Computed values

transition-state theory on HSE06-D3(BJ)//r²SCAN+rVV10 gives the etch step (*Si)SiCl3 + *Ge-Cl → *Si-*Ge + SiCl4(g), where the two that stay were already bonded before the step (SiCl4 leaving, with a neighbour's Cl; once the site has reacted with 2 HCl) on Si0.5Ge0.5(100)-(2×1), with one Cl on each dimer atom (at the Si that starts bonded to Cl at 2.04, Cl at 2.04, Cl at 2.04 and Si at 2.38 Å, whose 2.38 Å bond breaks, 1.22 nm² cell) (remark: r2SCAN+rVV10 missed its lab check on barriers; includes the strain of a crowded layer; one random arrangement of the alloy) a log10 of the rate constant of crossing the barrier in s⁻¹ (25 °C) of -10.7, a log10 of the rate constant of crossing the barrier in s⁻¹ (250 °C) of -0.4 and a log10 of the rate constant of crossing the barrier in s⁻¹ (600 °C) of 5.1.
r²SCAN+rVV10 predicts that the reaction Y* + CH3OH(g) → Y(OCH3)* + H* (on O) at a top Y atom (originally bonded to 5 O) on bare bixbyite-type Y2O3(111) (1.94 nm² cell) (remark: not checked against measurements; a state may be metastable) has a reaction energy of the ligand's uptake of -2.29 eV.
DFT (r2SCAN) gives an In atom (bonded to 6 O; 3.07 Å from the defect) at an O vacancy holding two H (charge 0; as two H on metals; the missing O was bonded to 1 In and 2 Ga; nearest metals Ga at 1.9 Å, Ga at 2.0 Å, In at 2.5 Å, In at 3.1 Å and In at 3.3 Å) in amorphous ternary oxide containing indium and gallium in a mole ratio of 2 to 1 (remark: not checked against measurements; a learned potential made the glass; with the core hole its sign may differ) an initial-state In 1s binding-energy shift (relative to its element's mean in the defect-free film) of 0.17 eV and an initial-state In 1s binding-energy shift (relative to the same atom without the defect) of -0.10 eV.
r²SCAN+rVV10 gives a surface O atom (bonded to 3 Hf, and to Sn of the adsorbate; 1.3 Å below the adsorbate-free surface's top heavy atom) beside the adsorbed product of the step O-H* + Sn(NMe2)4 → O-Sn(NMe2)3* + HNMe2 on hydroxylated (-111) face of monoclinic-phase HfO2 bearing 2.3 terminal and 2.3 bridging OH groups per square nanometer (coverage 0.76 per nm²) (remark: the product may have lower forms) a shortest bond length O-Hf of 2.19 Å, a longest bond length O-Hf of 2.26 Å and a bond length O-Sn (to the adsorbate) of 2.24 Å.